Calculated properties

Au3Mg2 (P-3m1) by PBEsol -> volume 19.6 Å^3/atom